First-principles data

compound & case & functional & remark & initial-state In 1s binding-energy shift (relative to its element's mean in the defect-free film) [eV] & initial-state In 1s binding-energy shift (relative to the same atom without the defect) [eV] \\
\hline
indium gallium oxide (amorphous, 1 In per 1 Ga) & In atom (bonded to 5 O; 2.99 Å from the defect) at an O vacancy holding two H (charge +2; as one H on metal and a hydroxyl; the missing O was bonded to 2 In and 2 Ga; nearest metals Ga at 2.0 Å, In at 2.3 Å, Ga at 2.3 Å, In at 3.0 Å and In at 3.3 Å) & r2SCAN & not checked against measurements; a learned potential made the glass; without the cell's charged background, about 0.2 eV higher per unit of positive charge; with the core hole its sign may differ & -0.23 & -0.13 \\